SiO2(101) (α-cristobalite, 4.9 single silanols/nm²), band of the O-H stretch of weakly hydrogen-bonded OH bonded to Si (3 modes per cell) at the reacting site after the step O-SiMe3* + Si2Cl6 → O-Si(SiCl3)Cl2* + SiMe3Cl (earlier: SiMe3(NMe2) binds at O-H and loses NMe2 as HNMe2; SiCl3 = trichlorosilyl), A_cell = 1.6 nm²
functional: r²SCAN+rVV10
remark: such values missed their lab check in r2SCAN+rVV10; the product may have lower forms; rough for a hydrogen-bonded group
anharmonic wavenumber ν̃_anh (Morse approximation): 3560 1/cm

OH/NH-terminated β-Si3N4(0001) (6.0 OH nm⁻², 6.0 NH nm⁻²), band of the N-H stretch of weakly hydrogen-bonded NH bonded to two Si (one mode per cell) at the reacting site after the step O-H* + HfCl4 → O-HfCl3* + HCl, A_cell = 1.5 nm²
functional: r²SCAN+rVV10
remark: such values missed their lab check in r2SCAN+rVV10; the product may have lower forms; rough for a hydrogen-bonded group
anharmonic wavenumber ν̃_anh (Morse approximation): 3315 1/cm